DFT results

r2SCAN ΔSCF on r2SCAN+rVV10 geometries run on hydroxylated (001) face of anatase-phase TiO₂ bearing 4.7 terminal OH groups per square nanometer, surface O atom (bonded to H and Ti, and to Al of the adsorbate; donating an H bond to O; level with the adsorbate-free surface's top heavy atom) beside intact adsorbed AlMe3, surface coverage 0.78 nm⁻² (remark: its lab check passed, but had no case like this; the real surface's full reconstruction is left out; at best metastable, as a reacted form is lower) finished: O 1s BE (vs. E_vac of the adsorbate-free surface, one-point calibration to experiment) = 536.85 eV, ΔBE(O 1s) vs. the substrate peak = 1.20 eV, initial-state part of BE(O 1s) − BE(substrate O 1s) = 0.08 eV, screening component of the substrate-referenced oxygen 1s binding-energy shift = 1.12 eV
PBE0-D3(BJ)//ωB97X-D3(BJ) run on the gas-phase ion-pair formation e⁻ + SiMe3(NMe2) → SiMe3⁻ + NMe2⁺ (rearranged) + e⁻ (remark: not checked against measurements) finished: thermochemical threshold at 0 K = 9.01 eV
r2SCAN ΔSCF on HSE06 geometries run on pseudomorphic Si₀.₅Ge₀.₅ layer on the Si(001) substrate, Ge atom (bonded to 1 Si at 2.42 Å and 2 Ge at 2.48 to 2.53 Å; 2.0 Å from the defect's centre; 1.8 Å into the Si0.5Ge0.5 from the interface) at a Si vacancy (charge -2; 0.7 Å into the Si0.5Ge0.5 from the interface) in a stack (remark: atoms' shifts narrowly missed their lab check; one small model of the interface; not converged with the cell's size) finished: ΔBE (Ge 2p, same atom, with defect minus without) = -1.03 eV
DFT (r2SCAN) run on β-Ga2O3 in C2/m, Si on Ga's site next to interstitial O, charge -1, at a 4-fold site of Ga, C1 symmetry, atom: the defect's O, with 1 Si, 2 Ga and 3 O as neighbours (remark: the structure may be metastable in r2SCAN) finished: on-site force constant along the stiffest axis (all other atoms fixed) = 31.4 eV/Å², on-site force constant along the intermediate principal axis (all other atoms fixed) = 20.0 eV/Å², minimum principal value of the onsite force-constant tensor Φ_ii (all other atoms clamped) = 15.4 eV/Å²